Formula; Symmetry; Case; Theory; Remark; Result
monoclinic ordered Ba0.5Sr0.5TiO3; Pm; +3% strain along [100], no Poisson relaxation; revTPSS; doubtful; hole mass (harmonic mean over directions) 1.248 m_e
trigonal Li2SnO2; P-3m1; -; mBJ; -; hole mass (harmonic mean over directions) 1.146 m_e
MgCl2; P42/mnm; +2% biaxial strain in the (001) plane, other dimensions held; GGA-PBEsol; -; hole mass (harmonic mean over directions) 1.670 m_e
orthorhombic SrSnS2; Pmm2; -; PW91; -; hole mass (harmonic mean over directions) 0.089 m_e
tetragonal ordered Li2Zr0.5Ti0.5SiO5; P4mm; (001) plane strained biaxially by -2.4%; GGA-PBEsol; -; "hole mass (harmonic mean over directions) 1.592 m_e; energy relative to the unstrained cell 7.501 meV/atom; mean in-plane stress, positive in tension -4.803 GPa"
rhombohedral LiFeHf2O6; R3; -; GGA-PBE; doubtful; hole mass (harmonic mean over directions) 3.405 m_e
TiSiC2; R3m; -; GGA-PBE; -; hole mass (harmonic mean over directions) 1.408 m_e
cubic RbO4Cl; F-43m; (001) plane strained biaxially by -1.2%; GGA-PBE; doubtful; hole mass (harmonic mean over directions) 3.255 m_e
monoclinic TaVO5; Pm; keeping the TaNbO5 lattice; PBEsol+U; doubtful; hole mass (harmonic mean over directions) 2.517 m_e
Ba2InNbO6; P4/mmm; +3% biaxial strain in the (001) plane, other dimensions held; revPBE; doubtful; hole mass (harmonic mean over directions) 0.718 m_e
ZnSn3O4; P4mm; at 3 GPa; rVV10; -; hole mass (harmonic mean over directions) 1.035 m_e
hexagonal CaIn2AsP; P6_3mc; -; PBE+D4; doubtful: the gap is so narrow that the bands may be inverted; hole mass (harmonic mean over directions) 0.065 m_e